DFT results

- AgMn$_{5}$As$_{2}$ (space group I4/mcm): r²SCAN+rVV10 theoretical bandgap energy 0.00 eV
- Bi$_{2}$Be$_{3}$P$_{4}$ (space group P$\bar{1}$): r²SCAN+rVV10 ΔH$_{f}$ -0.22 eV/atom
- CsTe$_{3}$I (space group C2): DFT-r2SCAN ρ$_{calc}$ 5.16 g/cm³, E$_{compound}$ − E$_{competing}$ phases 13 meV per atom, E$_{coh}$ 2.45 eV/atom
- MnHoPS (space group Pnma): r²SCAN+rVV10 (remark: 4f levels left out) theoretical bandgap energy 0.74 eV
- chalcopyrite-type NaPN$_{2}$: DFT-r2SCAN bulk modulus K 143 GPa
- BeCd$_{2}$Te$_{3}$ (space group P3$_{1}$): r²SCAN+rVV10 net spin moment 0.00 μ_B/atom
- La9Co2Bi9 (space group I4/mmm): DFT-PBEsol shear modulus G 27 GPa, Young's modulus (Y) 70 GPa
- Ti$_{2}$CO$_{2}$ (space group Pmn2$_{1}$): r²SCAN+rVV10 ΔH$_{f}$ -2.38 eV/atom
- LiAl$_{3}$B$_{6}$O$_{16}$H$_{4}$ (space group R3m): DFT-r2SCAN net spin moment 0.00 μ_B/atom
- MoSc$_{2}$MgO$_{6}$ (space group R3): DFT-r2SCAN average volume per atom 11.3 Å3/atom
- Pt$_{2}$NiScLa$_{2}$C$_{4}$ (space group Pmm2): DFT-r2SCAN ΔH$_{f}$ -0.58 eV/atom
- Hg$_{3}$BiSeS$_{3}$Br (space group P6$_{3}$mc): an optimally tuned hybrid with spin-orbit coupling theoretical bandgap energy 2.19 eV